Calculated properties

| compound | space group | theory | states at the Fermi level per eV per atom of its element (Ti 3d) | states at the Fermi level per eV per atom of its element (V 3d) | states at the Fermi level per eV per atom of its element (Ru 4d) |
|---|---|---|---|---|---|
| Ru$_2$VTi$_3$ | #123 | DFT (r2SCAN) | 0.64 | 0.77 | 0.15 |